When H2O adsorbed on a full inhibitor layer of trimethoxy(propyl)silane (bound by Si(nPr)(OMe)3 + H* → SiC5H13O2* + CH4O; 2.5 per nm²) on amorphous HfO₂ surface with an OH density of 6.7 nm⁻² (1.19 nm² cell) is calculated with r2SCAN+rVV10 (remark: one patch of a glass that a learned potential made), the shortest distance from the molecule's O to the surface's Hf is 2.42 Å and the Q_Bader(adsorbate) is 0.02 e.